Pd2 Ti3 Zr1 (space group Amm2) by r2SCAN => mean bond length at the Ti site for 14-fold coordination 2.997 Å
Al3 Ru2 Ti1 (space group Amm2) by r2SCAN => mean bond length at the Ti site for 14-fold coordination 2.832 Å